DFT results

Formula & Space group & System & Functional & Remark & Result \\
\hline
TaWMo$_{14}$ & P4/mmm & hafnium on the molybdenum site (site 3 of 5), 1 out of 28 & HSE06 & - & density of states within about 0.4 eV of the Fermi level 0.388 states/eV per atom \\
Zr$_3$AgZn$_2$ & P4/mmm & - & optB86b-vdW & - & density of states within about 0.4 eV of the Fermi level 0.889 states/eV per atom \\
Zr4Sn2CN & P-3m1 & - & N12 & - & density of states within about 0.4 eV of the Fermi level 0.422 states/eV per atom \\
IrPd$_5$ & P$\bar{6}$m2 & - & r²SCAN & - & density of states within about 0.4 eV of the Fermi level 1.680 states/eV per atom \\
YFe$_4$P$_{12}$ & Im$\bar{3}$ & selenium on the phosphorus site, 4.17% Se-doped & r²SCAN & - & density of states within about 0.4 eV of the Fermi level 0.463 states/eV per atom \\
Y$_3$TiGa$_{12}$ & P4/mmm & neutral titanium antisite on the yttrium site (site 1 of 2), 32 atoms per supercell & HSEsol & - & density of states within about 0.4 eV of the Fermi level 0.354 states/eV per atom \\
Sc$_2$C & R$\bar{3}$m & neutral missing carbon atom, 36 atoms per supercell & r²SCAN & doubtful: the average over energy may be far from the value at the Fermi level itself, and can even change the other way & density of states within about 0.4 eV of the Fermi level 0.645 states/eV per atom \\
Y5SnSi2 & I4/mcm & - & r²SCAN & - & density of states within about 0.4 eV of the Fermi level 0.906 states/eV per atom \\
PtPdNi$_4$ & F$\bar{4}$3m & neutral missing nickel atom, 24 atoms per supercell & HSE06 & doubtful: the run may have ended in a false, metastable or unconverged electronic or spin state & density of states within about 0.4 eV of the Fermi level 0.316 states/eV per atom; spin polarisation near the Fermi level -33.90 %; net spin moment of the cell 15.61 μB; largest spin moment on one atom 1.104 μB \\
A15 Ti$_3$Pt & - & iridium on the titanium site, 1 out of 24 & MS1 & - & density of states within about 0.4 eV of the Fermi level 1.029 states/eV per atom \\
La$_3$AuAl$_3$Si$_2$ & P31m & neutral missing aluminum atom, 27 atoms per supercell & r²SCAN & - & density of states within about 0.4 eV of the Fermi level 0.427 states/eV per atom \\
HfZr$_2$Se$_3$Te$_3$ & P3m1 & neutral missing zirconium atom (next to 3 Se and 3 Te), 36 atoms per supercell & HSE06+D3(BJ) & - & density of states within about 0.4 eV of the Fermi level 0.153 states/eV per atom \\
Ca$_2$Ni$_4$ZnP$_3$ & C222 & sulfur on the phosphorus site (5-fold site), 1 out of 9 & r²SCAN+SOC & - & density of states within about 0.4 eV of the Fermi level 0.511 states/eV per atom \\
TiW$_2$NbSe$_8$ & P$\bar{6}$m2 & - & HSE06 & - & density of states within about 0.4 eV of the Fermi level 0.240 states/eV per atom \\
Y$_4$Bi$_3$ & I$\bar{4}$3d & neutral interstitial bismuth, 28 atoms per supercell & LDA & - & density of states within about 0.4 eV of the Fermi level 0.802 states/eV per atom \\
Ba2Mg3Zn & R-3m & - & PBEsol & - & density of states within about 0.4 eV of the Fermi level 0.907 states/eV per atom \\
Ti$_2$Co$_3$Si & P6$_3$/mmc & hafnium on the titanium site, 1 out of 12 & PBEsol & - & density of states within about 0.4 eV of the Fermi level 1.051 states/eV per atom \\
Ag$_7$Cu$_2$ & C2/m & neutral missing silver atom (site 3 of 4), 36 atoms per supercell & r²SCAN & - & density of states within about 0.4 eV of the Fermi level 0.278 states/eV per atom \\
Ni$_4$CuSe$_8$ & F$\bar{4}$3m & - & vdW-DF3-opt2 & - & density of states within about 0.4 eV of the Fermi level 0.616 states/eV per atom \\
Hf$_2$ZrNi$_4$Si$_4$ & C2/m & - & PBEsol & - & density of states within about 0.4 eV of the Fermi level 0.377 states/eV per atom \\
BaLa4FeCu4O13 & P4/m & - & SOGGA & - & density of states within about 0.4 eV of the Fermi level 0.273 states/eV per atom; spin polarisation near the Fermi level -32.73 %; largest spin moment on one atom 3.143 μB \\
PtPdNi2Si2 & P4mm & - & r²SCAN & - & density of states within about 0.4 eV of the Fermi level 0.189 states/eV per atom \\
PuSb & Fm$\bar{3}$m & tungsten on the plutonium site, 25% W-doped & PBEsol & - & density of states within about 0.4 eV of the Fermi level 2.748 states/eV per atom; spin polarisation near the Fermi level 82.33 %; net spin moment of the cell 16.95 μB; largest spin moment on one atom 4.858 μB \\
Pd$_6$Se$_7$Cl & Pm & short dopant–dopant distance & HSE06 & - & density of states within about 0.4 eV of the Fermi level 0.432 states/eV per atom \\